r²SCAN+rVV10 run on Ag₂NaSbS₄ (space group I4̄2m, no. 121) finished: calculated direct gap E_g^dir = 1.14 eV, calculated band gap with SOC = 1.07 eV
r²SCAN+rVV10 run on HfLi₂Cs₂Po₄ (space group C222, no. 21) finished: calculated direct gap E_g^dir = 1.94 eV, calculated band gap with SOC = 1.60 eV